{"compound": "ZrSi₂", "space_group": "No. 63", "method": "LAK", "remark": "not checked against measurements", "ballistic conductance per unit area across the (111) plane [×10¹⁵ S/m²]": 0.340, "mean ballistic G/A, averaged over all planes [×10¹⁵ S/m²]": 0.309}
{"compound": "LiPd₂Tl", "space_group": "No. 139", "system": "structure optimized with r2SCAN", "method": "DFT (PBEsol)", "ballistic conductance per unit area across the (001) plane [×10¹⁵ S/m²]": 0.839, "ballistic conductance per unit area across the (100) plane [×10¹⁵ S/m²]": 0.457, "ballistic conductance per unit area across the (110) plane [×10¹⁵ S/m²]": 0.522, "ballistic conductance per unit area across the (101) plane [×10¹⁵ S/m²]": 0.578, "ballistic conductance per unit area across the (111) plane [×10¹⁵ S/m²]": 0.551}
{"compound": "SrAg₂Ge₂", "space_group": "No. 139", "method": "RPBE", "remark": "not checked against measurements", "ballistic conductance per unit area across the (001) plane [×10¹⁵ S/m²]": 0.588, "ballistic conductance per unit area across the (100) plane [×10¹⁵ S/m²]": 0.409, "ballistic conductance per unit area across the (110) plane [×10¹⁵ S/m²]": 0.411, "ballistic conductance per unit area across the (101) plane [×10¹⁵ S/m²]": 0.441, "ballistic conductance per unit area across the (111) plane [×10¹⁵ S/m²]": 0.425, "mean ballistic G/A, averaged over all planes [×10¹⁵ S/m²]": 0.474}
{"compound": "Nb₂AlC MAX phase", "space_group": "No. 194", "system": "structure optimized with r2SCAN", "method": "r2SCAN + spin-orbit coupling", "ballistic conductance per unit area across the (0001) plane [×10¹⁵ S/m²]": 0.249, "ballistic conductance per unit area across the (101̄0) plane [×10¹⁵ S/m²]": 0.662, "ballistic conductance per unit area across the (112̄0) plane [×10¹⁵ S/m²]": 0.672, "ballistic conductance per unit area across the (101̄1) plane [×10¹⁵ S/m²]": 0.654}
{"compound": "AuCu3-type YSn₃", "method": "RPBE", "remark": "not checked against measurements", "ballistic conductance per unit area across the (001) plane [×10¹⁵ S/m²]": 0.797, "ballistic conductance per unit area across the (110) plane [×10¹⁵ S/m²]": 0.769, "ballistic conductance per unit area across the (111) plane [×10¹⁵ S/m²]": 0.766, "mean ballistic G/A, averaged over all planes [×10¹⁵ S/m²]": 0.781}
{"compound": "β-WB", "space_group": "No. 63", "method": "HSE06 hybrid DFT", "remark": "not checked against measurements", "ballistic conductance per unit area across the (111) plane [×10¹⁵ S/m²]": 1.03, "mean ballistic G/A, averaged over all planes [×10¹⁵ S/m²]": 1.02}
{"compound": "La₂H₅", "space_group": "No. 141", "system": "structure optimized with r2SCAN", "method": "r2SCAN meta-GGA", "ballistic conductance per unit area across the (001) plane [×10¹⁵ S/m²]": 0.229, "ballistic conductance per unit area across the (100) plane [×10¹⁵ S/m²]": 0.157, "ballistic conductance per unit area across the (110) plane [×10¹⁵ S/m²]": 0.147, "ballistic conductance per unit area across the (101) plane [×10¹⁵ S/m²]": 0.185, "ballistic conductance per unit area across the (111) plane [×10¹⁵ S/m²]": 0.169}
{"compound": "D024 HfPt₃", "space_group": "No. 194", "system": "structure optimized with r2SCAN", "method": "DFT (PBEsol)", "ballistic conductance per unit area across the (0001) plane [×10¹⁵ S/m²]": 0.130, "ballistic conductance per unit area across the (101̄0) plane [×10¹⁵ S/m²]": 0.0798, "ballistic conductance per unit area across the (112̄0) plane [×10¹⁵ S/m²]": 0.0801, "ballistic conductance per unit area across the (101̄1) plane [×10¹⁵ S/m²]": 0.0939}
{"compound": "CaAg", "space_group": "Cmcm", "method": "LAK", "remark": "not checked against measurements", "ballistic conductance per unit area across the (111) plane [×10¹⁵ S/m²]": 0.593, "mean ballistic G/A, averaged over all planes [×10¹⁵ S/m²]": 0.568}
{"compound": "Os₂B₃", "space_group": "No. 194", "system": "structure optimized with r2SCAN", "method": "r2SCAN + spin-orbit coupling", "ballistic conductance per unit area across the (0001) plane [×10¹⁵ S/m²]": 0.253, "ballistic conductance per unit area across the (101̄0) plane [×10¹⁵ S/m²]": 0.479, "ballistic conductance per unit area across the (112̄0) plane [×10¹⁵ S/m²]": 0.514, "ballistic conductance per unit area across the (101̄1) plane [×10¹⁵ S/m²]": 0.479}
{"compound": "D024 ZrPd3", "space_group": "P63/mmc", "system": "r2SCAN structure", "method": "r2SCAN + spin-orbit coupling", "ballistic conductance per unit area across the (0001) plane [×10¹⁵ S/m²]": 0.282, "ballistic conductance per unit area across the (101̄0) plane [×10¹⁵ S/m²]": 0.199, "ballistic conductance per unit area across the (112̄0) plane [×10¹⁵ S/m²]": 0.196, "ballistic conductance per unit area across the (101̄1) plane [×10¹⁵ S/m²]": 0.210}
{"compound": "trigonal BaSi2", "space_group": "P-3m1", "system": "r2SCAN structure", "method": "LAK", "ballistic conductance per unit area across the (0001) plane [×10¹⁵ S/m²]": 0.215, "ballistic conductance per unit area across the (101̄0) plane [×10¹⁵ S/m²]": 0.243, "ballistic conductance per unit area across the (112̄0) plane [×10¹⁵ S/m²]": 0.242, "ballistic conductance per unit area across the (101̄1) plane [×10¹⁵ S/m²]": 0.230}
{"compound": "SrSn₄", "space_group": "No. 63", "system": "r2SCAN-relaxed structure, a < c < b", "method": "DFT (PBEsol)", "ballistic conductance per unit area across the (001) plane [×10¹⁵ S/m²]": 0.490, "ballistic conductance per unit area across the (100) plane [×10¹⁵ S/m²]": 0.619, "ballistic conductance per unit area across the (010) plane [×10¹⁵ S/m²]": 0.483, "ballistic conductance per unit area across the (110) plane [×10¹⁵ S/m²]": 0.610, "ballistic conductance per unit area across the (101) plane [×10¹⁵ S/m²]": 0.586, "ballistic conductance per unit area across the (011) plane [×10¹⁵ S/m²]": 0.481}
{"compound": "NbBe₃", "space_group": "No. 166", "system": "structure optimized with r2SCAN", "method": "LAK", "ballistic conductance per unit area across the (0001) plane [×10¹⁵ S/m²]": 0.334, "ballistic conductance per unit area across the (101̄0) plane [×10¹⁵ S/m²]": 0.410, "ballistic conductance per unit area across the (112̄0) plane [×10¹⁵ S/m²]": 0.405, "ballistic conductance per unit area across the (101̄1) plane [×10¹⁵ S/m²]": 0.407}
{"compound": "Sm-type Li", "method": "DFT (PBEsol)", "remark": "not checked against measurements", "ballistic conductance per unit area across the (0001) plane [×10¹⁵ S/m²]": 0.803, "ballistic conductance per unit area across the (101̄0) plane [×10¹⁵ S/m²]": 0.776, "ballistic conductance per unit area across the (112̄0) plane [×10¹⁵ S/m²]": 0.801, "ballistic conductance per unit area across the (101̄1) plane [×10¹⁵ S/m²]": 0.776, "mean ballistic G/A, averaged over all planes [×10¹⁵ S/m²]": 0.781}
{"compound": "CoTe₂", "space_group": "No. 164", "system": "structure optimized with r2SCAN", "method": "r2SCAN meta-GGA", "remark": "without dispersion, so weakly bound layers or chains may lie too far apart", "ballistic conductance per unit area across the (0001) plane [×10¹⁵ S/m²]": 0.330, "ballistic conductance per unit area across the (101̄0) plane [×10¹⁵ S/m²]": 0.539, "ballistic conductance per unit area across the (112̄0) plane [×10¹⁵ S/m²]": 0.545, "ballistic conductance per unit area across the (101̄1) plane [×10¹⁵ S/m²]": 0.489}
{"compound": "TiPdGe", "space_group": "Pnma", "system": "r2SCAN structure, axes b < a < c", "method": "DFT (PBEsol)", "ballistic conductance per unit area across the (111) plane [×10¹⁵ S/m²]": 0.0633}
{"compound": "L12 NbRh₃", "system": "structure optimized with r2SCAN", "method": "r2SCAN + spin-orbit coupling", "ballistic conductance per unit area across the (001) plane [×10¹⁵ S/m²]": 0.804, "ballistic conductance per unit area across the (110) plane [×10¹⁵ S/m²]": 0.773, "ballistic conductance per unit area across the (111) plane [×10¹⁵ S/m²]": 0.783}
{"compound": "SrGaSn", "space_group": "No. 194", "system": "structure optimized with r2SCAN", "method": "LAK", "ballistic conductance per unit area across the (0001) plane [×10¹⁵ S/m²]": 0.125, "ballistic conductance per unit area across the (101̄0) plane [×10¹⁵ S/m²]": 0.0779, "ballistic conductance per unit area across the (112̄0) plane [×10¹⁵ S/m²]": 0.0775, "ballistic conductance per unit area across the (101̄1) plane [×10¹⁵ S/m²]": 0.0819}
{"compound": "4H-Ag", "method": "DFT (PBEsol)", "remark": "not checked against measurements", "ballistic conductance per unit area across the (0001) plane [×10¹⁵ S/m²]": 0.861, "ballistic conductance per unit area across the (101̄0) plane [×10¹⁵ S/m²]": 0.858, "ballistic conductance per unit area across the (112̄0) plane [×10¹⁵ S/m²]": 0.924, "ballistic conductance per unit area across the (101̄1) plane [×10¹⁵ S/m²]": 0.865, "mean ballistic G/A, averaged over all planes [×10¹⁵ S/m²]": 0.882}
{"compound": "La2Sn5", "space_group": "Cmmm", "system": "r2SCAN structure, axes a < c < b", "method": "LAK", "ballistic conductance per unit area across the (001) plane [×10¹⁵ S/m²]": 0.308, "ballistic conductance per unit area across the (100) plane [×10¹⁵ S/m²]": 0.327, "ballistic conductance per unit area across the (010) plane [×10¹⁵ S/m²]": 0.195, "ballistic conductance per unit area across the (110) plane [×10¹⁵ S/m²]": 0.326, "ballistic conductance per unit area across the (101) plane [×10¹⁵ S/m²]": 0.304, "ballistic conductance per unit area across the (011) plane [×10¹⁵ S/m²]": 0.307}
{"compound": "BaNb₇O₉", "space_group": "No. 123", "system": "structure optimized with r2SCAN", "method": "HSE06 hybrid DFT", "ballistic conductance per unit area across the (001) plane [×10¹⁵ S/m²]": 0.0868, "ballistic conductance per unit area across the (100) plane [×10¹⁵ S/m²]": 0.275, "ballistic conductance per unit area across the (110) plane [×10¹⁵ S/m²]": 0.264, "ballistic conductance per unit area across the (101) plane [×10¹⁵ S/m²]": 0.261, "ballistic conductance per unit area across the (111) plane [×10¹⁵ S/m²]": 0.259}
{"compound": "Nb2CS MAX phase", "space_group": "P63/mmc", "system": "r2SCAN structure", "method": "LAK", "ballistic conductance per unit area across the (0001) plane [×10¹⁵ S/m²]": 0.324, "ballistic conductance per unit area across the (101̄0) plane [×10¹⁵ S/m²]": 0.734, "ballistic conductance per unit area across the (112̄0) plane [×10¹⁵ S/m²]": 0.725, "ballistic conductance per unit area across the (101̄1) plane [×10¹⁵ S/m²]": 0.721}
{"compound": "TiRhSi", "space_group": "Pnma", "system": "r2SCAN structure, axes b < a < c", "method": "LAK", "ballistic conductance per unit area across the (111) plane [×10¹⁵ S/m²]": 0.487}